Computed values

compound  symmetry  theory  result
K2MgPuSe4  P2/m  r²SCAN+rVV10  calculated VBM–CBM gap 0.76 eV
KNaCeF6  P-3  DFT-r2SCAN  cell volume per atom 14.3 Å³ per atom
TiRuAs  Pnma  DFT-r2SCAN  Ti 3d contribution to N(E_F) in states per eV per Ti atom 1.15; Ru 4d contribution to N(E_F) in states per eV per Ru atom 0.84; As 4s contribution to N(E_F) in states per eV per As atom 0.012; As 4p contribution to N(E_F) in states per eV per As atom 0.14
Sc4AgIn3  P4/mmm  DFT-r2SCAN  CIE L* 76; a* (CIELAB colour) -1; colour coordinate b* 0.00; C* (CIELAB color) 1
C8H7F3O6PbS  P-1  DFT-HSE06  calculated VBM–CBM gap 3.28 eV
TiCrGe  Pnma  DFT-r2SCAN  Ti 3d contribution to N(E_F) in states per eV per Ti atom 0.84; Cr 3d contribution to N(E_F) in states per eV per Cr atom 0.53; Ge 4s contribution to N(E_F) in states per eV per Ge atom 0.012; Ge 4p contribution to N(E_F) in states per eV per Ge atom 0.11
AgSb2As  P4mm  DFT-r2SCAN  Ag 4d contribution to N(E_F) in states per eV per Ag atom 0.080; Sb 5s contribution to N(E_F) in states per eV per Sb atom 0.025; Sb 5p contribution to N(E_F) in states per eV per Sb atom 0.50; As 4s contribution to N(E_F) in states per eV per As atom 0.013; As 4p contribution to N(E_F) in states per eV per As atom 0.17
NaTlBaCl6  P312  r²SCAN+rVV10  principal component of the electric field gradient at the sodium site 0.116 ×10²¹ V/m²; sodium electric field gradient (EFG) asymmetry parameter 0.00; Na NQCC (absolute value) 0.292 MHz; Na NQR frequency ν_NQR (highest line) 0.146 MHz; principal component of the electric field gradient at the thallium site -0.69 ×10²¹ V/m²; thallium electric field gradient (EFG) asymmetry parameter 0.00
ErHg  Pm-3m  DFT-r2SCAN  plasma frequency 5.11 eV; square root of the mean-square Fermi velocity 6.35 ×10⁵ m/s; interconnect figure of merit ρλ 12.4 ×10⁻¹⁶ Ω m²
RaYb2Mn2O7  I4/mmm  r²SCAN+U  nearest-neighbour Mn–O distance 1.96 Å; nearest-neighbour Yb–O distance 2.15 Å; nearest-neighbour Ra–O distance 2.77 Å
CaPd7Bi2  I4/mmm  DFT-r2SCAN  interband part of Im ε(ω) at a photon energy of 3 eV 12; interband part of Im ε(ω) at a photon energy of 5 eV 5.9
Tb2Ni3B6  Cmmm  DFT-r2SCAN  product of resistivity and electron mean free path along the least favourable axis 25.4 ×10⁻¹⁶ Ω m²; degree of spin polarization of the current 9 %
Ni5(TeO3)4Br2  C2/c  r²SCAN+U+rVV10  4p orbital population per Br atom (occupied states) 5.6; centroid of the occupied Br 4p PDOS (E_VBM = 0) -1.47 eV; 2p orbital population per O atom (occupied states) 5.1; centroid of the occupied O 2p PDOS (E_VBM = 0) -3.29 eV
Sc6MoO12  R-3  DFT-r2SCAN  3d orbital population per Sc atom (occupied states) 1.2; centroid of the occupied Sc 3d PDOS (E_VBM = 0) -2.38 eV; 4d orbital population per Mo atom (occupied states) 3.3; centroid of the occupied Mo 4d PDOS (E_VBM = 0) -4.34 eV; 2p orbital population per O atom (occupied states) 4.9; centroid of the occupied O 2p PDOS (E_VBM = 0) -1.96 eV
lanthanum calcium borate (CaLa2B10O19)  C2  r²SCAN shifted to the HSE06 gap  photon energy at which the direct absorption coefficient reaches 1 μm⁻¹ 7.65 eV; calculated onset energy in excess of the band gap E_g 0.07 eV; photon energy at which the direct absorption coefficient reaches 10 μm⁻¹ 7.81 eV; coefficient of direct absorption for 589 nm light 0.00 per μm; ideal solar conversion efficiency of a 0.5 micron thick PV cell without phonon-assisted absorption 0.0 %
MgCdS2  P3m1  DFT-r2SCAN  density of states effective mass for electrons 0.20 m₀; effective density of states at the conduction band edge at room temperature 2.3e+18 per cm³; E_CB2 − E_CB1 2.99 eV; m_h* 2.0 m₀; m*_DOS,h 3.9 m₀; hole effective density of states (Nv) at room temperature 1.9e+20 per cm³